Calculated properties

r²SCAN shifted to the HSE06 gap predicts that Na<sub>2</sub>TiV<sub>2</sub>Se<sub>6</sub> in P-1 has a theoretical absorption threshold measured from the band-gap energy of 0.02 eV, a threshold energy for direct absorption of 10 per micrometer of 0.88 eV, an α<sub>direct</sub> at λ = 589 nm of 23 per μm and an ideal solar conversion efficiency of a 0.5 micron thick PV cell without phonon-assisted absorption of 22.2 %.

r2SCAN gives MgRhSi in P4/nmm a hyperbolic window width of 0.00 eV and an interband ε<sub>2</sub> averaged over 800–2500 nm of 19.

r²SCAN shifted to the HSE06 gap predicts that Sr<sub>2</sub>GaNbO<sub>6</sub> in Fm-3m has a refractive index extrapolated to infinite wavelength of 2.05, an optical dielectric constant of 4.19, a refractive index at 589 nm of 2.09, an Abbe number of 32, a threshold energy for direct absorption of 1 per micrometer of 5.02 eV and a theoretical absorption threshold measured from the band-gap energy of 0.16 eV.

r2SCAN gives the 237Np nuclear gamma resonance (NGR) spectrum of K<sub>2</sub>NiNp<sub>3</sub>O<sub>12</sub> in P-1 a mean IS (vs. NpAl<sub>2</sub>) of -71 mm/s.

r2SCAN gives TlSc(CO<sub>3</sub>)<sub>2</sub> in C2/c a valence-band separation E<sub>v1</sub> − E<sub>v2</sub> of 0.02 eV.

r2SCAN gives Y<sub>4</sub>ScMg in P4/mmm a real relative permittivity (n² − k²) at 633 nm of -0.39 and an imaginary permittivity ε″ at 633 nm of 16.

r²SCAN+U predicts that CeBi₂O₄Te in P4/mmm, No. 123 has a Te 5p projected DOS at the Fermi level (states/eV per Te atom) of 0.24.

r2SCAN predicts that kappa-Zr<sub>9</sub>Mo<sub>4</sub>Co has a cobalt electric field gradient (V<sub>zz</sub>) of 6.77 ×10²¹ V/m², a (V<sub>xx</sub> − V<sub>yy</sub>)/V<sub>zz</sub> at the Co site of 0.00, a Co NQCC (absolute value) of 68.7 MHz and a highest-frequency Co NQR line of 14.7 MHz.

r2SCAN gives Ru<sub>2</sub>Si in C2/m (remark: metallic, and in good metals electrons carry most of the heat) a K/μ of 1.94, a speed of longitudinal sound waves of 6.99 km/s, a transverse sound velocity of 3.86 km/s, an average elastic wave velocity v<sub>m</sub> of 4.30 km/s, a θ<sub>Debye</sub> of 546 K and a minimum lattice thermal conductivity κ<sub>min</sub> of 1.5 W/m·K.

r2SCAN gives TiMnRuSi in F-43m a number of 3p electrons per silicon atom in filled states of 3.0 and an occupied Si 3p band center relative to the Fermi level of -4.46 eV.

r2SCAN predicts that Rb<sub>3</sub>Na<sub>2</sub>RhF<sub>9</sub> in P-3m1 has a mean atomic volume of 16 Å³ per atom.

r2SCAN predicts that Ca<sub>5</sub>Cu in C2/m has a nearest-neighbour bond length d(Ca–Cu) of 2.97 Å and a smallest calcium–calcium separation d<sub>min</sub> of 3.55 Å.

r²SCAN+rVV10 predicts that Ta<sub>2</sub>VTe<sub>6</sub> in C2/m has an elastic stiffness C44 of 26.1 GPa, an elastic stiffness C55 of 18.5 GPa, an elastic stiffness C66 of 20.0 GPa, an elastic stiffness C15 of 4.7 GPa, an elastic stiffness C25 of 2.3 GPa and an elastic stiffness C35 of 9.3 GPa.

r2SCAN predicts that NiCr<sub>11</sub>S<sub>16</sub> in P-1 has a mean atomic volume of 17 Å³ per atom.

r²SCAN+rVV10 shifted to the HSE06 gap gives Ca6AsN2I3 in C2/m an index of refraction along b at a wavelength of 589 nm of 2.47, a refractive index at 589 nm for light polarized along a of 2.47 and a refractive index along c* at a wavelength of 589 nm of 2.50.

r2SCAN predicts that ZrRu<sub>3</sub>Ga<sub>2</sub> in P-3m1 has an elastic stiffness C11 of 345 GPa, an elastic stiffness C12 of 146 GPa, an elastic stiffness C13 of 140 GPa, an elastic stiffness C33 of 373 GPa, an elastic stiffness C44 of 81.4 GPa and an elastic stiffness C14 of 5.4 GPa.